First-principles data

At the MS2 level, α-LiFeO2-type lithium indium oxide shows a hole mass (harmonic mean over directions) of 0.889 m_e.
At the DFT-PBEsol level, KAlSeS (C2) (remark: doubtful) shows a hole mass (harmonic mean over directions) of 2.165 m_e.
At the DFT-r2SCAN level, RbLiMgSe2 (I-4m2) shows a hole mass (harmonic mean over directions) of 1.105 m_e.
According to OFR2, BaSbAsO6 (P312) (remark: doubtful) has a hole mass (harmonic mean over directions) of 3.345 m_e.
According to WC, SrPbSSe (R3m) has a hole mass (harmonic mean over directions) of 0.346 m_e.
According to SOGGA11, MgCdHg2S4 (Pm) has a hole mass (harmonic mean over directions) of 0.531 m_e, a shear modulus (Hill average) of 18.10 GPa, a Young's modulus (Hill average) of 47.29 GPa, a highest zone-centre vibration of the computed cell of 298.0 cm⁻¹, an energy of mixing from MgHgS2 and CdHgS2 in the Pmc21 structure of 3.922 meV/atom and a Poisson's ratio (Hill average) of 0.306.
At the DFT-PBEsol level, CsRbHgGeSe4 (I222) shows a hole mass (harmonic mean over directions) of 0.579 m_e, a shear modulus (Hill average) of 8.86 GPa, a Young's modulus (Hill average) of 23.33 GPa, a highest zone-centre vibration of the computed cell of 264.1 cm⁻¹, an energy of mixing from Rb2HgGeSe4 and Cs2HgGeSe4 in the I-42m structure of 2.263 meV/atom and a Poisson's ratio (Hill average) of 0.316.
At the DFT-r2SCAN level, CaAl2Se4 (I422) (remark: doubtful) shows a hole mass (harmonic mean over directions) of 1.005 m_e.
According to DFT-PBEsol, Al2PBi (I-42d) has a hole mass (harmonic mean over directions) of 0.200 m_e, a shear modulus (Hill average) of 32.73 GPa, a Young's modulus (Hill average) of 83.53 GPa, an elastic constant C11 of 91.72 GPa and an elastic constant C12 of 46.33 GPa.
According to DFT-PBEsol, Na2MoO2Se2 (C2/c) (remark: doubtful) has a hole mass (harmonic mean over directions) of 1.601 m_e.
At the DFT-HSE06 level, Cs2PtF2Br2 (Pmm2) (remark: doubtful) shows a hole mass (harmonic mean over directions) of 5.082 m_e.
According to DFT (LDA), Cs2SiH6 (Fm-3m) has a hole mass (harmonic mean over directions) of 1.669 m_e, a shear modulus (Hill average) of 10.39 GPa, a Young's modulus (Hill average) of 27.12 GPa, an elastic constant C11 of 35.29 GPa, an elastic constant C12 of 17.18 GPa and an elastic constant C44 of 11.38 GPa.